crystal  space group  system  method  DOS near E<sub>F</sub> (about ±0.2 eV) [states/eV per atom]  elastic strain energy [meV/atom]  average in-plane stress (σ<sub>xx</sub> + σ<sub>yy</sub>)/2 (tensile > 0) [GPa]
HfTi<sub>3</sub>Si<sub>4</sub>  Pmmm  +4.5% biaxial (001) strain at constant perpendicular cell length  r²SCAN  0.557  47.63  10.18